zirconium(IV) oxide (ZrO$_2$) [No. 189] | DFT-r2SCAN | magnetic moment: 0.00 μB per atom
zinc titanium nitride (ZnTiN$_2$) [No. 129] | DFT-r2SCAN | magnetic moment: 0.00 μB per atom
In$_2$WO$_3$ [No. 2] | DFT-r2SCAN | magnetic moment: 0.00 μB per atom
CuFe$_5$N$_4$ [No. 1] | DFT-r2SCAN | magnetic moment: 0.00 μB per atom
ZrSb [No. 225] | r2SCAN+rVV10 | magnetic moment: 0.00 μB per atom
Ti$_4$Mn$_3$Fe [No. 229] | DFT-r2SCAN | magnetic moment: 0.41 μB per atom
Pt$_2$Se [No. 11] | r2SCAN+rVV10 | magnetic moment: 0.00 μB per atom
Mg5Si [P-62m] | DFT-r2SCAN | magnetic moment: 0.00 μB per atom
NiSn$_2$Te$_3$ [No. 164] | r2SCAN+rVV10 | magnetic moment: 0.00 μB per atom
NiIrTaTe$_2$ [No. 186] | r2SCAN+rVV10 | magnetic moment: 0.00 μB per atom
InSbTe3 [R3m] | r2SCAN+rVV10 | magnetic moment: 0.00 μB per atom
In2GeSe5 [P-1] | r2SCAN+rVV10 | magnetic moment: 0.00 μB per atom
Zn$_2$Ga$_3$Ge$_5$ [No. 2] | DFT-r2SCAN | magnetic moment: 0.00 μB per atom
titanium monosilicide (TiSi) [No. 141] | DFT-r2SCAN | magnetic moment: 0.00 μB per atom
NiHfSe4 [P21/m] | r2SCAN+rVV10 | magnetic moment: 0.00 μB per atom
FeNi4Al6 [Immm] | DFT-r2SCAN | magnetic moment: 0.00 μB per atom
tungsten monophosphide (WP) [No. 109] | DFT-r2SCAN | magnetic moment: 0.00 μB per atom
Sr$_3$Fe$_2$Sc$_2$As$_2$O$_5$ [No. 139] | DFT-r2SCAN | magnetic moment: 0.00 μB per atom
Hf(CO3)2 [Pa-3] | r2SCAN+rVV10 | magnetic moment: 0.00 μB per atom
V$_2$ZnSi$_3$ [No. 5] | DFT-r2SCAN | magnetic moment: 0.03 μB per atom
Cr$_3$BO$_6$ [No. 62] | DFT-r2SCAN (remark: the magnetic order is undecided) | magnetic moment: 0.00 μB per atom
Y$_2$CoNi$_9$ [No. 65] | DFT-r2SCAN | magnetic moment: 0.43 μB per atom
Li$_7$Zr$_2$O$_9$ [No. 8] | r2SCAN+rVV10 | magnetic moment: 0.00 μB per atom
Cs3Sb2Br9 [P-3m1] | HSEsol | magnetic moment: 0.00 μB per atom